Computed values

stannite CZGSe (I-42m, tetragonal), (101) slab, top layer half a layer of Zn, then Se | r2SCAN | perpendicular relaxation of the outermost zinc atoms away from the slab's central plane -1.48 Å
Sr2ZnSbP (P21/m), P vacancy, in the growth that favours it most | r2SCAN+rVV10 with HSE06 band edges (remark: further charges may be stable) | defect formation energy E^f for a mid-gap Fermi level 1.06 eV